Si(100)-(2×1):Cl with one Cl per dimer atom, AsH3 adsorbed, A = 1.18 nm² per cell by r2SCAN+rVV10 -> shortest distance from the molecule's As to the surface's Cl 3.82 Å